Computed values

Sc2SeS2 (Immm) was studied in DFT (r2SCAN) (remark: without LO-TO splitting), where its highest Γ-point phonon frequency equals 327 cm-1.